Computed values

1. CrMn (Imma): DFT (r2SCAN) total magnetic moment per atom 0.00 μ_B/atom
2. Ba2NbS6Sc (R-3m): DFT (r2SCAN) average partial charge on barium by Bader partitioning 1.58 e, average partial charge on scandium by Bader partitioning 1.83 e, average partial charge on niobium by Bader partitioning 2.10 e, average partial charge on sulfur by Bader partitioning -1.18 e
3. Mo2TaW (P4/mmm): DFT (r2SCAN) DOS at EF with SOC 0.43 per eV per atom
4. AgF6RhSr (P312): DFT (r2SCAN) valence-band separation Ev1 − Ev2 0.00 eV
5. Al5LaPd (P4/mmm): DFT (r2SCAN) nearest-neighbour Pd–Al distance 2.59 Å, Al–Al nearest-neighbor distance 2.74 Å, nearest-neighbour La–Al distance 3.09 Å
6. IrLa2Sn8 (P4/mmm): DFT (r2SCAN) (ρλ)_max (worst transport axis) 38.6 ×10⁻¹⁶ Ω m²
7. Al9Ca3Pd2 (Immm): DFT (r2SCAN) absorption cross section per particle volume (C_abs/V) for a small sphere immersed in water, 400 to 700 nm 15 μm²/μm³, absorption cross section per particle volume (C_abs/V) for a small sphere immersed in water, 700 to 1350 nm 4.4 μm²/μm³
8. K2[B(OH)3](C2O4) (Pnma): r2SCAN+rVV10 effective hole mass parallel to a 12 m_0, hole effective mass along c 18 m_0